DFT (r2SCAN) predicts that C on the Si site at the Si-terminated CoSi$_{2}$(111)/Si-terminated 3C-SiC(111) coincidence interface (one solute atom per 1.10 nm², matched at 9:13 surface cells, rotated by 13.9°, SiC strained by 1.5% and 1.5%) (remark: this method missed its lab check; an idealized interface, with no sites tried inside the SiC; includes a transfer of charge that parted faces wouldn't have) has a Rice-Wang strengthening energy per solute atom (positive = strengthening, negative = embrittling), solute remaining on the SiC surface of 0.72 eV and a segregation-induced change in W$_{sep}$ per unit area (solute staying on the SiC fracture surface) of 0.10 J m-2.